First-principles data

| Compound | Symmetry | System | Theory | Remark | E_f [eV] |
|---|---|---|---|---|---|
| MgSnSi₂O₆ | - | neutral vacancy on the O sublattice (next to 1 Mg and 2 Si) in a sheet, 30-atom supercell, referenced to the pure elements | r2SCAN meta-GGA | - | 6.49 |
| MnCo2Si | P4/mmm | neutral Si vacancy, 32-atom cell, from the pure elements | r2SCAN+rVV10 | - | 4.24 |
| Cs₂SnHgBr₆ | Fm3̄m | neutral vacancy on the Cs sublattice, 40-atom supercell, referenced to the pure elements | r2SCAN meta-GGA | doubtful | 3.97 |
| In4P2AsSb | P-4m2 | neutral As-on-P antisite, 32-atom cell, from the pure elements | vdW-DF-cx | doubtful: it includes the strain energy of another functional's geometry | -0.06 |
| Zr4NbN5 | R-3m | neutral H interstitial, 30-atom cell, from the pure elements | r2SCAN+SOC | - | 1.37 |
| MgZn₃Se₄ | P4̄3m | neutral vacancy on the Se sublattice, 32-atom supercell, referenced to the pure elements | r2SCAN+rVV10 | - | 3.99 |
| HfTiSi | P31m | neutral Si vacancy (next to 6 Hf and 3 Ti), 27-atom cell, from the pure elements | optB88-vdW | doubtful: it includes the strain energy of another functional's geometry | 3.89 |
| Ni₃AgCu₄ | Pmm2 | neutral vacancy on the Ni sublattice (next to 6 Cu and 6 Ni), 32-atom supercell, referenced to the pure elements | DFT (PBEsol) | - | 1.69 |
| Cs₄ClI₃ | Cmmm | neutral I self-interstitial, 32-atom supercell, referenced to the pure elements | DFT (PBEsol) | doubtful: the cell, or its vacuum, may be too small for this result | 0.34 |
| KCuS | P6₃/mmc | neutral vacancy on the S sublattice, 24-atom supercell, referenced to the pure elements | DFT-LDA | doubtful: it includes the strain energy of another functional's geometry | 3.90 |
| BaPtAl₆ | P4/mmm | neutral Pt self-interstitial, 32-atom supercell, referenced to the pure elements | MACE-MPA-0 (machine-learned potential) | - | -1.03 |
| Ti₃Mo₂Ni | P4/mmm | neutral vacancy on the Ti sublattice (8-fold site), 24-atom supercell, referenced to the pure elements | DFT-LDA | doubtful: it includes the strain energy of another functional's geometry | 4.39 |
| Hf₄S₂Se₅Te | P3m1 | neutral Se on the S site (site 2 of 2), 48-atom supercell, referenced to the pure elements | rVV10 | - | 0.61 |
| AgCuS | Cmcm | neutral Cu on the Ag site, 24-atom supercell, referenced to the pure elements | r2SCAN+rVV10 | - | 0.07 |
| Ga₃AlSb₄ | P4̄m2 | neutral vacancy on the Sb sublattice (next to 2 Al and 2 Ga), 32-atom supercell, referenced to the pure elements | r2SCAN meta-GGA | - | 3.58 |
| SnGe | R3m | neutral vacancy on the Ge sublattice (site 1 of 7), in the tin-rich limit, using a cell of 42 atoms | HSE06 hybrid DFT | doubtful: it includes the strain energy of another functional's geometry | 2.58 |